Calculated properties

[r2SCAN+rVV10//rev-vdW-DF2] atomic H adsorbed on Ru(10-15) precovered with 11.8 H per nm², 1.69 nm² cell (remark: the same calculation in rev-vdW-DF2 missed its lab check on clean surfaces; the clean surface's cell may differ in width): adsorption energy difference from the bare surface (positive if weaker) = 0.29 eV